First-principles data

- barium nickel fluoride (Ba3Ni2F14) in C2/m, No. 12: r2SCAN+U calculated least direct gap 2.22 eV
- silicon containing 10^19.8 gallium atoms per cm³ and grown at 1200 °C: VASP (PBEsol with hybrid band edges) (remark: in holes, at the solubility limit) log10 of the doping limit per cm³ 20.04
- ThAs in Pm-3m, (210) surface: DFT (PBE) surface energy 1.02 J/m²
- HfCu4In intermetallic in R-3m, No. 166: r2SCAN meta-GGA net magnetic moment 0.00 μB per atom
- aluminum-doped GeO2 with a dopant concentration of 10^15.3 cm⁻³, annealed at 900 °C after growth at 1250 °C, an anion share of 1 and a hydrogen partial pressure of 10^0 bar: VASP (PBEsol) (remark: hydrogen from H2 or its compound with the anion, whichever gives it the lower chemical potential) acceptor level 0.112 eV
- ZnInIO6 in P42nm, No. 102: r2SCAN+rVV10 calculated least direct gap 1.27 eV
- LiY2Ru intermetallic in Fm-3m, No. 225, (111)-oriented surface: r2SCAN+rVV10 surface energy 1.22 J/m²
- Lu2Se3 in Fddd: HSE06 hybrid DFT calculated least direct gap 1.99 eV